Calculated properties

ScAl [Pm3̄m], Ir diffusion by exchange with a vacancy, on Sc's site, paired with a vacancy of Sc by PBEsol on r2SCAN geometries (remark: not checked against measurements; a lower resting form in this method isn't counted; may not be converged with the cell's size) => solute–vacancy binding enthalpy at 0 K (positive when the pair is bound) 0.12 eV